We ran r2SCAN+rVV10 on S2 Te7 (space group C2) and found that its crystallographic density Dx is 5.43 g/cc, its energy relative to competing phases is 42 meV atom⁻¹ and its atomization energy per atom is 2.59 eV/atom. We ran r2SCAN meta-GGA on Al1 Nb1 (space group P4/mmm) and found that its crystallographic density Dx is 5.96 g/cc, its energy relative to competing phases is 54 meV atom⁻¹, its atomization energy per atom is 5.36 eV/atom and its total density of states (TDOS) at EF is 0.51 per eV per atom. When N3 Y2 Zr2 (space group C2/m) is calculated with r2SCAN meta-GGA, the crystallographic density Dx is 6.16 g/cc, the energy relative to competing phases is 42 meV atom⁻¹, the atomization energy per atom is 6.53 eV/atom and the total density of states (TDOS) at EF is 0.33 per eV per atom. We ran r2SCAN meta-GGA on BaSrLa2Sc2HfRu2As2O8 (space group I4mm) and found that its crystallographic density Dx is 7.07 g/cc, its energy relative to competing phases is 43 meV atom⁻¹, its atomization energy per atom is 6.43 eV/atom and its total density of states (TDOS) at EF is 0.23 per eV per atom. When Ni3 O4 (space group Cmmm) is calculated with r2SCAN+U, the crystallographic density Dx is 5.75 g/cc and the energy relative to competing phases is 10 meV atom⁻¹. We ran r2SCAN+U on O14 Pb5 Ti5 (space group P1) and found that its crystallographic density Dx is 7.41 g/cc and its energy relative to competing phases is 108 meV atom⁻¹. When Ge4 Ni1 Pt3 Te4 (space group R3) is calculated with r2SCAN+rVV10, the crystallographic density Dx is 9.98 g/cc, the energy relative to competing phases is 46 meV atom⁻¹, the atomization energy per atom is 4.52 eV/atom and the total density of states (TDOS) at EF is 0.05 per eV per atom. We ran r2SCAN meta-GGA on Cu4CdSn (space group F-43m) and found that its crystallographic density Dx is 9.22 g/cc, its energy relative to competing phases is 22 meV atom⁻¹, its atomization energy per atom is 3.30 eV/atom and its total density of states (TDOS) at EF is 0.18 per eV per atom. We ran LAK on Cr1 O4 Y1 (space group I41/a) and found that its crystallographic density Dx is 4.71 g/cc. When S1 Se1 Zn2 (space group P-4m2) is calculated with r2SCAN meta-GGA, the crystallographic density Dx is 4.76 g/cc, the energy relative to competing phases is 10 meV atom⁻¹ and the atomization energy per atom is 3.01 eV/atom. We ran r2SCAN+U on Ni4 O5 (space group R-3m) and found that its crystallographic density Dx is 6.28 g/cc and its energy relative to competing phases is 52 meV atom⁻¹. We ran r2SCAN meta-GGA on C3 Sc1 Zr2 (space group P-3m1) and found that its crystallographic density Dx is 5.61 g/cc, its energy relative to competing phases is 84 meV atom⁻¹, its atomization energy per atom is 7.16 eV/atom and its total density of states (TDOS) at EF is 0.34 per eV per atom. We ran r2SCAN meta-GGA on Ta5Ge3 (space group I4/mcm) and found that its crystallographic density Dx is 14.12 g/cc, its energy relative to competing phases is -52 meV atom⁻¹, its atomization energy per atom is 6.85 eV/atom and its total density of states (TDOS) at EF is 0.38 per eV per atom. We ran DFT (PBEsol) on Hf5Tc3O (space group P4/mmm) and found that its crystallographic density Dx is 13.68 g/cc, its energy relative to competing phases is 16 meV atom⁻¹ and its total density of states (TDOS) at EF is 0.77 per eV per atom. We ran r2SCAN meta-GGA on Al1 F5 Zn1 (space group C2/c) and found that its crystallographic density Dx is 3.95 g/cc, its energy relative to competing phases is 41 meV atom⁻¹ and its atomization energy per atom is 4.63 eV/atom. We ran r2SCAN+rVV10 on F1 K1 O1 (space group I4mm) and found that its crystallographic density Dx is 2.55 g/cc, its energy relative to competing phases is 760 meV atom⁻¹ and its atomization energy per atom is 2.79 eV/atom. When Ba1 F2 O6 S2 (space group P-3m1) is calculated with r2SCAN meta-GGA, the crystallographic density Dx is 3.06 g/cc, the energy relative to competing phases is -14 meV atom⁻¹ and the atomization energy per atom is 4.49 eV/atom. We ran r2SCAN meta-GGA on Ba2Ta5Nb10O32 (space group P1) and found that its crystallographic density Dx is 6.95 g/cc, its energy relative to competing phases is 0 meV atom⁻¹, its atomization energy per atom is 7.02 eV/atom and its total density of states (TDOS) at EF is 0.23 per eV per atom. When Ga1 O6 Ru1 Y2 (space group P21/c) is calculated with r2SCAN meta-GGA, the crystallographic density Dx is 6.56 g/cc, the energy relative to competing phases is 76 meV atom⁻¹ and the atomization energy per atom is 6.14 eV/atom. When Ir1 O8 V3 (space group Pmmm) is calculated with r2SCAN+U, the crystallographic density Dx is 6.49 g/cc, the energy relative to competing phases is 34 meV atom⁻¹ and the total density of states (TDOS) at EF is 0.27 per eV per atom. We ran r2SCAN+U on Nb2VO6 (space group P42/mnm) and found that its crystallographic density Dx is 5.32 g/cc and its energy relative to competing phases is -20 meV atom⁻¹. We ran r2SCAN meta-GGA on Ta1 Ti7 (space group P-6m2) and found that its crystallographic density Dx is 6.14 g/cc, its energy relative to competing phases is 58 meV atom⁻¹, its atomization energy per atom is 5.04 eV/atom and its total density of states (TDOS) at EF is 1.20 per eV per atom. When orthorhombic MgSiN2 is calculated with r2SCAN+rVV10, the crystallographic density Dx is 3.16 g/cc, the energy relative to competing phases is -215 meV atom⁻¹ and the atomization energy per atom is 5.48 eV/atom. In experiments on it, the density is 3140 kg/m³ (ceramic, 300 K). We ran r2SCAN meta-GGA on Ag2 Au1 Ge2 P6 Si3 (space group Cm) and found that its crystallographic density Dx is 5.19 g/cc, its energy relative to competing phases is 7 meV atom⁻¹ and its atomization energy per atom is 3.82 eV/atom.